DFT results

compound & symmetry & functional & remark & result \\
\hline
CoRh$_{9}$Ir$_{2}$ intermetallic & #123 & r2SCAN & - & DOS at E$_{F}$ with SOC 1.00 per eV per atom; cohesive energy with SOC 5.39 eV per atom \\
FrSnAs & P63mc & r2SCAN+rVV10 & - & energy offset between the first and second valence bands 0.99 eV \\
calcium yttrium selenide CaY$_{2}$Se$_{4}$ & #63 & r2SCAN+rVV10 & - & calculated lowest direct bandgap 1.68 eV \\
YSc$_{3}$Fe intermetallic & #221 & r2SCAN & - & Y 4d electron count per atom (filled states) 2.2; normalized first moment of the occupied Y 4d projected density of states about E$_{F}$ -1.20 eV; Sc 3d electron count per atom (filled states) 1.8; normalized first moment of the occupied Sc 3d projected density of states about E$_{F}$ -1.44 eV; Fe 3d electron count per atom (filled states) 7.1; normalized first moment of the occupied Fe 3d projected density of states about E$_{F}$ -1.79 eV \\
Ca$_{2}$Au$_{2}$InAl$_{3}$ intermetallic & #8 & r2SCAN & - & closest Au–Al contact distance 2.61 Å; closest Au–In contact distance 2.82 Å; closest Ca–Au contact distance 2.94 Å \\
C8H24Cl6N2Re & Fm-3m & r2SCAN+rVV10 & - & hydrostatic pressure coefficient of the energy gap -49.6 meV/GPa; calculated dE_g/d ln V 0.55 eV; calculated logarithmic volume derivative of the minimum direct bandgap 0.41 eV; log-log slope of magnetic moment versus volume 0.01; bulk modulus B 11.0 GPa \\
Ba$_{4}$SiI$_{4}$ & #12 & r2SCAN+rVV10 & - & average Bader volume per Ba atom 31.1 Å³; average Bader volume per Si atom 53.3 Å³; average Bader volume per I atom 58.0 Å³ \\
BaNb$_{2}$O$_{3}$(PO$_{4}$)$_{2}$ & #167 & r2SCAN & - & mean atoms-in-molecules (AIM) charge on Ba 1.72 e; mean atoms-in-molecules (AIM) charge on Nb 2.97 e; mean atoms-in-molecules (AIM) charge on P 3.89 e; mean atoms-in-molecules (AIM) charge on O -1.40 e \\
scandium chloride ScCl & #166 & r2SCAN+rVV10 & - & scandium 3d density of states at the Fermi energy per eV per scandium atom 0.92; chlorine 3p density of states at the Fermi energy per eV per chlorine atom 0.058 \\
silver copper fluoride Ag$_{2}$Cu$_{2}$F$_{5}$ & #74 & r2SCAN+U & - & closest Cu–F contact distance 1.91 Å; closest Ag–F contact distance 2.36 Å \\
EuAu2In4 & Pnma & r2SCAN & - & average Bader volume per Eu atom 20.8 Å³; average Bader volume per Au atom 26.6 Å³; average Bader volume per In atom 22.4 Å³ \\
Sc3Pt2Ga3 & P-62m & r2SCAN & - & elastic stiffness constant C$_{11}$ 157 GPa; elastic stiffness constant C$_{12}$ 93.8 GPa; elastic stiffness constant C$_{13}$ 87.1 GPa; elastic stiffness constant C$_{33}$ 132 GPa; elastic stiffness constant C$_{44}$ 70.2 GPa \\
rubidium thallium gallium fluoride Rb$_{2}$TlGa$_{3}$F$_{12}$ & #166 & r2SCAN + SOC & - & spin-orbit-induced spin splitting in the valence band 0.00 meV; VB spin-splitting coefficient α 0.00 eV Å; energy separation of the spin-split conduction bands 0.00 meV; spin-splitting parameter α of the conduction band 0.00 eV Å \\
YMgNiCu intermetallic & #216 & r2SCAN & - & interband part of Im ε(ω) at a photon energy of 0.5 eV 106; interband part of Im ε(ω) at a photon energy of 0.75 eV 26; interband part of Im ε(ω) at a photon energy of 1 eV 13; interband part of Im ε(ω) at a photon energy of 1.25 eV 12; interband part of Im ε(ω) at a photon energy of 1.5 eV 12; interband part of Im ε(ω) at a photon energy of 2 eV 12 \\
double perovskite Sr$_{2}$SmSbO$_{6}$ & - & HSE06 & 4f levels left out & calculated bandgap energy 5.63 eV \\
rubidium sodium thorium sulfide Rb$_{3}$NaTh$_{2}$S$_{6}$ & #12 & HSE06 & - & calculated bandgap energy 3.88 eV \\